[DFT (r2SCAN)] Ni_Al at the Σ5 (310)[001] STGB in L1₂ Al₃Sc, substituting for Al 1.8 Å from the boundary plane, one solute atom per 1.06 nm² (remark: not checked against measurements): segregation energy E_seg (zero: solute substituting in bulk Al₃Sc, negative: bound) = -0.33 eV